Simulation summary

Q: What does HSE06-D3(BJ)//r2SCAN+rVV10 give for the reaction NH2* + H2O2 → OOH* + NH3 (surface group's replacement) on (10-10)-oriented AlN functionalized with a single NH2 at every surface Al site and a single H at every surface N site (cell area 0.93 nm²) (remark: not checked against measurements)?
A: The initial-state adsorption energy ΔE_ads (negative if energetically favourable) is -0.76 eV and the reaction energy at the best site found, after byproduct desorption and relative to the separated reactants is -0.87 eV.

Q: What does DD-RSH-CAM give for potassium at the zinc position in ordered Mg0.5Zn0.5Se (space group P-4m2, #115) (alloy with ordered site occupancies)?
A: The d_min(K–Se), q = -1 is 2.91 Å and the off-centre displacement of the K atom at charge -1 is 0.06 Å.

Task: estimate the LAK ΔSCF on r2SCAN geometries result for an In atom (with a share of the trapped electrons; neighbours O at 2.10, 2.19, 2.20 and 2.30 Å; nearest metal Zn at 2.87 Å; 1.86 Å from the defect) at an O vacancy (charge 0; the missing O was bonded to 1 In, 1 Ga and 2 Zn; nearest metals Zn at 1.8 Å, In at 1.9 Å, Zn at 1.9 Å, Ga at 2.5 Å and Zn at 3.4 Å) in amorphous In-Ga-Zn-O (In:Ga:Zn = 1:1:2) (remark: not checked against measurements; a learned potential made the glass).
Answer: In 3d binding energy relative to the average for indium in the defect-free film -0.03 eV

Task: estimate the DD-RSH-CAM result for cobalt at the yttrium position in trigonal YOF (remark: less sure for a partly filled d or f shell; the host's gap may be too wide; this method missed its lab check).
Answer: transition level ε(0/-1) measured from the VBM 3.50 eV, transition level ε(0/-1) measured down from the CBM 5.02 eV, transition level ε(-1/-2) measured from the VBM 7.65 eV and transition level ε(-1/-2) measured down from the CBM 0.88 eV

Q: What does HSE06 on r2SCAN+rVV10 geometries give for ZrO2 + 6.25 at.% Ba + 12.5 at.% Nb (cation basis), orthorhombic Pbca, antipolar (σ = 0, single SQS configuration, Zr26Nb4Ba2O64) (remark: not checked against measurements)?
A: The E_HOMO − E_HOMO(polar Pca2_1 phase), anion-aligned is 0.03 eV and the conduction-band-minimum shift from the polar Pca21 phase's value, anion-aligned is -0.07 eV.

Q: What does optB88-vdW//rev-vdW-DF2 give for the reaction Zn(Me-amd)* → Zn* + Me-amd* on Co(0001) (Me-amd: N,N'-dimethylacetamidinate) (remark: this method puts whole depositions too far uphill)?
A: The surface reaction energy ΔE, each adsorbate in its own cell is -0.42 eV.

Task: estimate the LAK on r2SCAN geometries result for a Zn atom (bonded to 4 O; 3.79 Å from the defect) at interstitial H (charge -1; as H on metal; nearest metals Zn at 1.6 Å, Ga at 1.9 Å, Ga at 2.7 Å, Zn at 2.7 Å and Zn at 3.6 Å) in amorphous In-Ga-Zn-O (In:Ga:Zn = 1:3:2) (remark: such values missed their lab check; a learned potential made the glass; usually not the lowest form at this charge).
Answer: ⁶⁷Zn quadrupolar coupling constant C_Q 7.2 MHz

Q: What does DD-r2SCAN give for a complex of lithium at the gallium position and magnesium at the gallium position in wurtzite GaN (space group P6_3mc, #186) (spin-polarized, total moment 2 μB at charge state -1 and 1 μB at charge state -2) (remark: the pair isn't bound at some charges; such values missed their lab check)?
A: The classical (Franck-Condon) emission energy for radiative electron capture at charge -1 is 1.61 eV and the vertical absorption energy for exciting a valence band electron to the defect at charge -1 is 2.08 eV.

Task: estimate the r2SCAN on r2SCAN+rVV10 geometries result for intact adsorbed H2S on aminated monoclinic HfO2(001) slab with 3.8 NH2 and 3.8 OH per nm², both in bridge sites (coverage 0.95 × 10¹⁴ cm⁻²) (remark: the surface is metastable, as it has a lower form).
Answer: change in vacuum level on adsorption (after minus before) -0.05 eV

Task: estimate the DD-RSH-CAM result for interstitial Ta in HfSiO4 (space group I41/amd) (remark: a lower state may be missing; spin-orbit coupling matters here, and is left out; less sure for a partly filled d or f shell; this method missed its lab check).
Answer: transition level ε(+4/+3) measured from the VBM 3.96 eV, transition level ε(+4/+3) measured down from the CBM 4.94 eV, transition level ε(+3/+2) measured from the VBM 4.89 eV, transition level ε(+3/+2) measured down from the CBM 4.00 eV, transition level ε(+2/+1) measured from the VBM 5.88 eV and transition level ε(+2/+1) measured down from the CBM 3.02 eV

Task: estimate the PBEsol on r2SCAN+rVV10 geometries result for a substrate-free HfO2 film 6 cation layers thick, cut parallel to the (001) plane of the monoclinic P21/c crystal (bare 2×1 supercell of 53 Å² with 1 Y substituting for Hf and 1 interstitial H, dopants at mid-film) (remark: not checked against measurements).
Answer: Y solution energy with bixbyite Y2O3 and H2O as sources and monoclinic HfO2 as sink 0.241 eV per Y and absolute difference in vacuum-level step between the doped and undoped films 0.25 eV

Task: estimate the optB88-vdW//rev-vdW-DF2 result for H2O(ads) on Rh(211) precovered with cyclopentadienyl (Cp) groups at 1.7 per nm² (supercell area of 1.78 nm²) (remark: the same calculation in rev-vdW-DF2 missed its lab check on clean surfaces; the search may have missed a lower arrangement of the layer; the clean surface's cell may differ in width).
Answer: weakening of adsorption relative to the clean surface (positive if weaker) 0.01 eV

Task: estimate the HSE06 on r2SCAN geometries result for an O atom (bonded to 3 In and 1 Zn; 3.24 Å from the defect) at an O vacancy (charge +2; the missing O was bonded to 3 In and 1 Zn; nearest metals Zn at 2.1 Å, In at 2.5 Å, In at 2.6 Å, In at 2.8 Å and Zn at 3.1 Å) in amorphous In-Ga-Zn-O (In:Ga:Zn = 5:1:3) (remark: such values missed their lab check; a learned potential made the glass; includes a lasting rearrangement of the glass).
Answer: electric quadrupole coupling constant C_Q of the O-17 nucleus -2.98 MHz

Task: estimate the rev-vdW-DF2 result for the reaction HfH(cyclo[CCHCHCHCH])(NH)* → HfH(cyclo[CCHCHCHCH])* + NH* on Hf/N-terminated HfN(100).
Answer: dTS(Hf-N), breaking bond 3.29 Å, ν‡ (magnitude of the imaginary frequency, fixed slab) 10 cm-1, q_Bader(ads) at the TS -1.42 e and zero-point energy correction to the forward activation energy -0.02 eV

Task: estimate the rev-vdW-DF2 result for the band of the O-H stretch of hydrogen-bonded OH bonded to Si (one mode per cell) at the reacting site before the step Hf-O-H* + Hf(NMe2)4 → Hf-O-Hf(NMe2)3* + HNMe2 (earlier: HfCl4 binds at O-H and loses Cl as HCl, then H2O replaces the grafted group's Cl with OH, releasing HCl (three times)) on α-cristobalite SiO2(101) with a single-silanol density of 4.9 nm⁻² (1.6 nm² surface cell).
Answer: mean length of the bonds involved in the stretch 0.994 Å

Task: estimate the LAK on r2SCAN geometries result for an In atom (bonded to 4 O; to 5 O without the defect; 3.30 Å from the defect) at interstitial H (charge -1; as a hydroxyl; nearest metals Zn at 2.5 Å, Zn at 2.6 Å, In at 2.8 Å, Ga at 2.9 Å and Zn at 3.1 Å) in amorphous InGaZnO4 of low density (5.24 g/cm³) (remark: such values missed their lab check, which had only other elements; a learned potential made the glass; the structure isn't a minimum in HSE06; metals trap two of the electrons, and in HSE06 such forms are almost never as stable as charge +1).
Answer: C_Q (e²qQ/h) of ¹¹⁵In 205 MHz

Task: estimate the optB88-vdW//rev-vdW-DF2 result for the reaction Co(EtCp)* → Co(cyclo[C(CHCH3)CHCHCHCH])* + H* on Co/Si-terminated CoSi2(110) (remark: the same calculation in rev-vdW-DF2 missed its lab check).
Answer: activation energy from the adsorbed reactant 0.90 eV

Q: What does DFT (r2SCAN) give for iridium at the lithium position in ferroelectric NbLiO3?
A: The d_min(Ir–O), q = +3 is 1.98 Å, the off-centre displacement of the Ir atom at charge +3 is 0.21 Å, the d_min(Ir–O), q = +2 is 2.06 Å, the off-centre displacement of the Ir atom at charge +2 is 0.27 Å, the d_min(Ir–O), q = -2 is 2.01 Å and the off-centre displacement of the Ir atom at charge -2 is 0.97 Å.

Q: What does RPBE on r2SCAN geometries give for Co impurity in ZrC (space group Fm-3m, #225) (rich limits from the elemental reference phases or the onset of spontaneous vacancy formation, neglecting secondary compound phases) (remark: the same calculation in r2SCAN missed its lab check; this route is in doubt)?
A: The activation energy for Zr-vacancy-mediated diffusion at equilibrium under Zr-rich conditions, referenced to the most stable site is 9.37 eV and the Q (V_Zr mechanism, equilibrium, C-rich, from the most stable site) is 7.48 eV.

Task: estimate the r2SCAN with half a core hole result for an O atom (neighbours Ga at 1.83 Å (which has 4 O), In at 2.07 Å (5 O), In at 2.17 Å (6 O)) in amorphous In-Ga-Zn-O (In:Ga:Zn = 3:2:1) (pristine structure from quench run 1, 1 eV line broadening, absolute energy scale set by the measured peak of ZnO) (remark: not checked against measurements; a learned potential made the glass).
Answer: O K-edge XANES peak height (absolute cross section, peak 1 of 3) 1.17 Mb, X-ray absorption cross-section σ at the 2nd of 3 O K-edge peaks 0.88 Mb and photoabsorption cross-section σ at the 3rd of 3 O K-edge peaks 0.65 Mb

Q: What does r2SCAN+rVV10//rev-vdW-DF2 give for Al(C2H5)Cl* dissociating to AlCl* + C2H5* on Al/Cu-terminated θ-CuAl2 (101) (remark: this method puts whole depositions too far uphill)?
A: The surface reaction energy ΔE, each adsorbate in its own cell is -0.04 eV.

Q: What does r2SCAN+rVV10 give for a single Co adatom on Ru(0001) with 0.25 ML Cr substituted into the top layer (remark: this method missed its lab check on metal adatoms; the added element's arrangement is assumed)?
A: The adatom binding energy relative to the free atom (negative = bound) is -4.130 eV.

Q: What does r2SCAN+rVV10 give for the etch step *TaBr3 + *Br → TaBr4(g) (the Ta is an adatom, and takes Br from the terrace) on (110) surface of tantalum carrying 0.8 Br per nm² on the terrace (1.23 nm² supercell) (remark: not checked against measurements; the open-shell product is less sure)?
A: The ΔE_rxn (to separated products) is 6.54 eV and the energy to desorb the gaseous product from its lowest-energy adsorbed form found is 6.03 eV.

Q: What does HSE06//r2SCAN+rVV10 give for the reaction O(surface) + 2 HBr(g) → 2 Br(surface) + H2O(g) on bare m-ZrO2(001) in a rearranged geometry after 1:2 exchange of oxygen for bromine at 5.6 O sites/nm² (1.07 nm² supercell) (remark: not checked against measurements; a rebuilt layer, which a real surface needn't reach)?
A: The mean differential reaction energy over the range from zero to this coverage is -0.97 eV and the average reaction energy from 2.8 per nm² to this coverage is -0.39 eV.